DFT results

Q: What does r²SCAN give for Mg<sub>4</sub>Y<sub>6</sub>AlZn in P2/m (1/1 SL)?
A: The average bond length from Al to its 8 closest atoms is 3.217 Å and the average bond length from Zn to its 8 closest atoms is 3.199 Å.

Q: What does GGA-PBEsol give for Fe<sub>6</sub>AlGa in Pmmm (3/3 SL)?
A: The average bond length from Al to its 8 closest atoms is 2.452 Å.

Q: What does GGA-PBEsol give for FeRuAlP in Pmm2 (2/2 SL)?
A: The average bond length from Al to its 8 closest atoms is 2.532 Å.